First-principles data

With rMS-RPBEl, we obtain for an arsenic-for-nitrogen substitution (As_N) (next to 2 Nb and 3 Ta) in trigonal TaNbN2 (tantalum niobium nitride) (P321, No. 150) (substitution level 1/18) (remark: doubtful: it includes the strain energy of another functional's geometry) a substitution energy of 5.18 eV.
Calculations on an aluminum-for-cobalt substitution (Al_Co) in cubic ZrTaCo4 intermetallic (F-43m, No. 216) (substitution level 1/16) with HSE06 hybrid DFT (remark: doubtful: it includes the strain energy of another functional's geometry) yield a substitution energy of -0.76 eV.
With HSE06 hybrid DFT, we obtain for a hafnium-for-gold substitution (Hf_Au) (next to 10 Au and 2 Sn) in ζ′-Au5Sn (substitution level 1/20) (remark: doubtful) a substitution energy of -1.06 eV.
With rMS-RPBEl, we obtain for a molybdenum-for-tin substitution (Mo_Sn) in chalcopyrite zinc tin arsenide (I-42d, No. 122) (substitution level 1/8) (remark: doubtful: it includes the strain energy of another functional's geometry) a substitution energy of 1.92 eV.